r²SCAN run on Pt5Al (1 1 0) surface [P4/mmm, #123], slab thickness = 3.9 Å finished: DOS within ~0.2 eV of E_F = 1.096 states/eV per atom
r2SCAN+rVV10 run on MgYTl, slab model of the (10-10) surface, ~13 Å thick, outermost Tl replaced by In finished: DOS within ~0.2 eV of E_F = 0.614 states/eV per atom
HSE run on Sr3Ga4 (1 0 0) surface [Immm, #71], slab thickness = 8.6 Å finished: DOS within ~0.2 eV of E_F = 0.475 states/eV per atom
DFT-LDA run on TiPdGe [P-6m2, #187] finished: DOS within ~0.2 eV of E_F = 0.595 states/eV per atom, mean carrier speed at the Fermi energy = 3.337 10⁵ m/s
r²SCAN run on ScPdAu4 (0 1 0) surface [C2/m, #12], slab thickness = 4.3 Å finished: DOS within ~0.2 eV of E_F = 0.622 states/eV per atom
DFT-LDA run on Ir [R-3m] finished: DOS within ~0.2 eV of E_F = 1.058 states/eV per atom, mean carrier speed at the Fermi energy = 5.426 10⁵ m/s
SOGGA run on η-AuSn4 (0 1 0) surface [Ccce, #68], slab thickness = 11.7 Å (remark: doubtful) finished: DOS within ~0.2 eV of E_F = 0.511 states/eV per atom
DFT-LDA run on La6InSn2 (10-10) surface [P-62m, #189], slab thickness = 22.6 Å finished: DOS within ~0.2 eV of E_F = 1.452 states/eV per atom